Computed values

Ti3HfBa4O12 (R3m) was studied in r²SCANh, where its theoretical band gap with spin-orbit coupling equals 3.47 eV, its density equals 6.71 g/cm³ and its energy above competing phases equals 8 meV/atom.